Computed values

AlSb [F-43m], on the lattice of GaSb
functional: PET-MAD-S 1.6+D3(BJ) (machine-learned potential)
K0: 57 GPa
expt.: unstrained AlSb (4-coordinated, F-43m): bulk modulus = 57.3 GPa

ZrHfGeO6 [P3m1]
functional: GGA-PBE
K0: 224 GPa

MoAlN2 [P-3m1]
functional: PET-OMat-S (machine-learned potential)
K0: 289 GPa

ordered Hf0.25Zr0.75S0.5Se1.5 [Pm]
functional: SevenNet-0+D3(BJ) (machine-learned potential)
K0: 33 GPa

GaIn2Sb3 [P3m1]
functional: MACE-MPA-0 (machine-learned potential)
K0: 43 GPa

SnNiCu2 [F-43m]
functional: PET-OMat-S (machine-learned potential)
K0: 128 GPa

AlGd3Ge [Pm-3m]
functional: PET-OMat-S (machine-learned potential)
K0: 56 GPa

cubic perovskite lead zirconate
functional: GGA-PBEsol
K0: 173 GPa
expt.: PbZrO3 (Pbam): bulk modulus = 102 GPa

TaMoN [I-4m2]
functional: PET-OMAD-S (machine-learned potential)
K0: 275 GPa

Sn2Cu3Pd3 [Pmm2]
functional: MACE-MPA-0 (machine-learned potential)
K0: 118 GPa

WTa3C2N2 [Cm]
functional: PET-OMAD-S (machine-learned potential)
K0: 320 GPa

LiCuS [F-43m]
functional: PET-OMAD-S (machine-learned potential)
K0: 76 GPa